DFT results

Ba2CdSb2 (barium cadmium antimonide) [Cmc2_1] was studied in GGA-PBE, where its ΔHf equals -0.90 eV per atom.
RbBiO2 (rubidium bismuth oxide) [C2/c] was studied in HSE, where its calculated smallest valence-to-conduction band separation at the same k-point equals 3.06 eV.